crystal; symmetry; system; method; remark; γ_surf [J/m^2]
HgAu2GeSeS3; Cm; (001) surface; DFT-r2SCAN; -; 0.04
Cs2WO4; C2/m; (100) surface; r2SCAN+rVV10; -; 0.27
(103) SnCd₂GeP₄ surface; I4̄, tetragonal; -; r2SCAN+rVV10; -; 0.89
(331) rock-salt zinc monosulfide surface; Fm3̄m, cubic; -; DFT-r2SCAN; perhaps lowered by a distortion; 0.28
LiGeSbTe3; P3m1; (11-20) surface; r2SCAN+rVV10; -; 0.47
(001) Ba₂SiSe₄ surface; P2₁/m, monoclinic; -; r2SCAN+rVV10; -; 0.47
W₅Mo₃ intermetallic; P4/mmm, tetragonal; (113) facet; DFT-r2SCAN; -; 3.65
SmNi3Zn9; C2/m; (001) surface, no spin; DFT-r2SCAN; -; 1.30
RhAs2; P21/c; (010) surface; DFT-r2SCAN; -; 1.29
SrAg₂Ga intermetallic; Pnma, orthorhombic; (101) facet; DFT-r2SCAN; -; 0.71
NiRhAs6; C2/m; (10-1) surface, no spin; r2SCAN+rVV10; -; 0.99
Nd₃Ni₃Bi₄ intermetallic; I4̄3d, cubic; (100) facet, treated as non-magnetic; DFT-r2SCAN; -; 0.96
(202̄1) Sc₃GeN₂ surface; P6₃/mmc, hexagonal; -; r2SCAN+rVV10; -; 1.76
Ba₃Nb₂O₈ (barium niobium oxide); R3̄, rhombohedral; (101̄1) facet; DFT-r2SCAN; -; 0.61
LaPd₃Pt₂ intermetallic; Cmmm, orthorhombic; (010) facet; DFT (LDA); -; 1.78
Ta₃Al intermetallic; Pm3̄n, cubic; (100) facet; DFT-r2SCAN; -; 2.47